Computed values

## a-InGaZnO4 at a low density of 4.75 g/cm³, In atom (bonded to 5 O; to 6 O without the defect; 2.52 Å from the defect) at an O vacancy (charge +2; the missing O was bonded to 2 In and 1 Zn; nearest metals In at 2.5 Å, Zn at 2.6 Å, In at 2.7 Å, Ga at 3.3 Å and Ga at 3.6 Å)
LAK on r²SCAN geometries results
remark: such values missed their lab check, which had only other elements; a learned potential made the glass; the structure isn't a minimum in HSE06; includes a lasting rearrangement of the glass
C_Q(¹¹⁵In): -124 MHz